With r²SCAN+rVV10, we obtain for Tl5TaSe6 (C2/m) a resistivity–mean free path product along the worst axis of 76.6 ×10⁻¹⁶ Ω m².